Calculated properties

We ran PET-MAD-S 1.6 (machine-learned potential) on Ba4Mg3Zn (P4/mmm) and found that its Voigt–Reuss–Hill shear modulus is 11.73 GPa, its Hill Young's modulus EH is 28.85 GPa, its single-crystal elastic constant C11 is 28.33 GPa, its single-crystal elastic constant C12 is 12.03 GPa, its single-crystal elastic constant C13 is 13.18 GPa and its single-crystal elastic constant C33 is 26.65 GPa.
We ran SCAN+rVV10 on Hf3CdC2 (P6_3/mmc) (+2.4% equibiaxial strain in (11-20)) and found that its near-Fermi-level density of states (DOS, window half-width ≈ 0.4 eV) is 0.353 states/eV per atom.
When Al2B5N4P3 (R3m) is calculated with SOGGA (remark: doubtful: it includes the strain energy of another functional's geometry), the formation energy is -0.48 eV atom⁻¹.
When carbon diselenide (CSe2) (P4_2/mnm) (at 4.5 gigapascals) is calculated with HLE17 (remark: doubtful), the hole effective mass (harmonic mean over directions) is 0.600 m₀.
We ran PBEsol on Zr2MnCu (Immm) and found that its cell volume per atom is 16.1 Å³ per atom.
We ran mBEEF on MnH12TeO9 (R3) (at 3 gigapascals) and found that its largest single-site spin moment (m_max) is 4.623 Bohr magnetons.
When YLuN2 (P-3m1) (-1.2% equibiaxial strain in (0001)) is calculated with PET-MAD-S 1.6 (machine-learned potential), the cell volume per atom is 13.7 Å³ per atom.
We ran OFR2 on Ni7Al (Fm-3m) and found that its formation energy is -0.20 eV atom⁻¹.
We ran PET-MAD-S 1.6 (machine-learned potential) on CdPb3Se2Te2 (R3m) and found that its bulk elastic modulus is 43 GPa.
We ran r2SCAN+rVV10 on VGaO3 (P63/mmc) (remark: doubtful: it includes the strain energy of another functional's geometry) and found that its formation energy is -2.37 eV atom⁻¹.
We ran PBEsol on MnPd2Li (Fm-3m) (on the lattice of MnPd2Ga) and found that its net magnetization is 1.12 μ_B/atom.
We ran HSE06+BSE on lutetium niobate (LuNbO4) (P2/c) (with the lattice vectors of BiNbO4) (remark: doubtful) and found that its EB of the lowest-lying direct exciton is 1.285 eV, its lowest optically allowed excitonic transition energy is 4.210 eV and its n at 589 nm including e–h interaction is 2.192.
When Ni2SSe (I-4m2) is calculated with HSE06 (remark: doubtful: it includes the strain energy of another functional's geometry), the energy difference ΔE with respect to the P-4m2 ordered configuration is 12.11 meV per atom.
When Ti2Cu3Ni (Cmmm) is calculated with PBEsol, the lowest ω_opt(Γ) (< 0 if imaginary) is 77.64 cm⁻¹.
When Au2InBi2 (P2_1/m) (+1.6% equibiaxial strain in (100)) is calculated with PBEsol (remark: doubtful), the near-Fermi-level density of states (DOS, window half-width ≈ 0.2 eV) is 0.374 states/eV per atom.
When GdAu2Pb (Fm-3m) is calculated with r²SCAN, the lowest ω_opt(Γ) (< 0 if imaginary) is 69.87 cm⁻¹.
When Zr6NiGe2 (P-62m) is calculated with r²SCAN, the calculated density is 7.037 g/cc, the mean nearest-neighbour (NN) spacing is 2.766 Å, the lattice constant a is 7.546 Å, the unit-cell edge length c is 3.595 Å and the ⟨d⟩ from the Ge site to its 9 NNs is 2.896 Å.
When RuPtPdCu (F-43m) (with the lattice vectors of FePtPdCu) is calculated with HSE12s, the net magnetization is 0.88 μ_B/atom.
When BaMgO2 (P4/nmm) is calculated with SevenNet-l3i5 (machine-learned potential), the lowest ω_opt(Γ) (< 0 if imaginary) is 76.37 cm⁻¹.
We ran rev-vdW-DF2 on CdI2-type vanadium ditelluride (+3% equibiaxial strain in (0001)) (remark: doubtful) and found that its E_MCA (positive: easy axis, negative: easy plane) is -0.359 meV per atom.
We ran HSE06 on Ca5PdCd4 (P4/mmm) and found that its calculated electronic band gap is 0.00 eV.
We ran SevenNet-l3i5 (machine-learned potential) on Co2Fe5Pd3 (P2/m) (remark: without LO-TO splitting) and found that its ω_max(Γ) is 290 cm⁻¹.
When Hf2CoAl4 (Cm) is calculated with HSE06, the cell volume per atom is 16.6 Å³ per atom.
We ran rVV10 on NbSn2Te6 (C2/m) and found that its formation energy is -0.15 eV atom⁻¹.